Simulation summary

With RPBE ΔSCF on r2SCAN+rVV10 geometries, we obtain for a Ru atom (in C8H10O2Ru; bonded to 6 C, and to 2 Al of the surface) of reacted tricarbonyl(2,3-dimethylbutadiene)ruthenium (split into C8H10O2Ru (on Al and Ru) and CO (on Ru)) on bare RuAl(110) surface (surface coverage 1.00 nm⁻²) (remark: not checked against measurements; other products may be lower; less sure for a transition metal in a compound) a core-level Ru 3d5/2 binding-energy shift (relative to Ru bonded to 7 C in gaseous Ru(dmbd)(CO)3, after adding the adsorbate-free surface's work function) of -2.85 eV.